Computed values

According to transition-state theory on optB88-vdW//r2SCAN+rVV10 (no better than guessing on published processes), the initial uptake of tetrakis(dimethylamido)hafnium after the inhibitor acetylacetone (enol) (100 Pa; a layer with a one-molecule gap in each cell wherever it stays) on clean Co(0001) vs. amorphous HfO2 with 6.7 OH/nm² (precursor partial pressure 10 Pa) (remark: r2SCAN+rVV10 missed its lab check on sticking probabilities; first steps on ideal surfaces, not a film's selectivity; one patch of a glass that a learned potential made; the limits are for a further step that takes 1 s or no time; this approach missed its lab check on selectivity; uptake on Co(0001) may be too high; uptake on HfO2 is rough) has a lower estimate of log10 of the relative uptake rate, Co(0001) vs. HfO2, at T = 150 °C of -0.1, a lower estimate of log10 of the relative uptake rate, Co(0001) vs. HfO2, at T = 250 °C of 0.1, a lower estimate of log10 of the relative uptake rate, Co(0001) vs. HfO2, at T = 350 °C of 0.3, a log10(uptake rate on Co(0001) / uptake rate on HfO2) at 150 °C, upper limit of 11.9, a log10(uptake rate on Co(0001) / uptake rate on HfO2) at 250 °C, upper limit of 9.8 and a log10(uptake rate on Co(0001) / uptake rate on HfO2) at 350 °C, upper limit of 7.6.